Computed values

Formula  System  Functional  Remark  ΔE_rxn (separated reactants → separated products) [eV]
a-HfO2 (6.7 OH/nm²)  reaction O-H* + HfCpCl3 → O-Hf(C5H5)Cl2* + HCl (HfCpCl3 = trichloro(cyclopentadienyl)hafnium) at a full inhibitor layer of aniline (bound by aniline + OH* → C6H6N* + H2O; 4.2 per nm²), less one molecule per cell,, 1.19 nm² cell  rev-vdW-DF2//r²SCAN+rVV10  not checked against measurements; one patch of a glass that a learned potential made; other bonds change too  0.59